r2SCAN+rVV10 predicts that Y2AgAuSe4 in P-6m2 has a magnitude of CQ(Au) of 544 MHz and a maximum gold nuclear quadrupole resonance (NQR) frequency of 272 MHz.

r2SCAN meta-GGA predicts that monoclinic HgNa₂O₈S₂ in C2/c has a magnitude of CQ(Hg) of 215 MHz and a maximum mercury nuclear quadrupole resonance (NQR) frequency of 111 MHz.

r2SCAN meta-GGA predicts that monoclinic Au₂Ca₂Mg₃ in C2/m has a magnitude of CQ(Au) of 128 MHz and a maximum gold nuclear quadrupole resonance (NQR) frequency of 67.2 MHz.

r2SCAN meta-GGA gives hexagonal Au₃In₆Sr₂ in P6̄2m a magnitude of CQ(Au) of 132 MHz and a maximum gold nuclear quadrupole resonance (NQR) frequency of 74.0 MHz.